Computed values

Task: estimate the PBEsol+DMFT result for Fe3Sn (P63/mmc).
Answer: maximum long-time d-shell magnetic moment in the paramagnetic phase 1.645 μB, maximum instantaneous local moment of a d shell 2.249 μB and quasi-particle mass in units of the bare band mass 4.324

Task: estimate the PBEsol+DMFT result for the point defect $\mathrm{Nb_{W}}$ in ZrWCoSi$_{2}$ (I$\bar{4}$m2) (1 of 5 replaced).
Answer: maximum long-time d-shell magnetic moment in the paramagnetic phase 0.591 μB and maximum instantaneous local moment of a d shell 1.727 μB

Q: What does PBEsol+DMFT give for ScFe$_{4}$As$_{2}$ (P4$_{2}$/mnm)?
A: The maximum long-time d-shell magnetic moment in the paramagnetic phase is 0.722 μB, the maximum instantaneous local moment of a d shell is 1.893 μB and the quasi-particle mass in units of the bare band mass is 1.944.

Q: What does PBEsol+DMFT give for the (1 0 0) Co$_{2}$Pt$_{3}$Ni$_{4}$ surface (C2/m) (film thickness 10.4 Å)?
A: The maximum long-time d-shell magnetic moment in the paramagnetic phase is 1.842 μB and the maximum instantaneous local moment of a d shell is 1.983 μB.